Calculated properties

When an O vacancy with added 2 H near the interface of amorphous Al2O3 on bixbyite In2O3(001) (2.4 Å into the bixbyite In2O3 from interface 1) is calculated with HISS (remark: one site in one model; the passivant doesn't stay bonded at the defect; a nearby site is lower; a lower state of another sort isn't counted; its depth differs with its charge; the same calculation in HSE06 missed its lab check), the position of the +4/+2 defect level above the bixbyite In2O3 valence band maximum is 2.55 eV.